* aqueous half-reaction [Fe(NH3)2(H2O)4]³⁺ + e⁻ ⇌ [Fe(NH3)2(H2O)4]²⁺: ωB97M-V/SMD//B3LYP-D4 with 12 explicit outer waters (remark: the method's mean absolute error on like measurements is 0.19 V) standard redox potential (vs. SHE) 0.93 V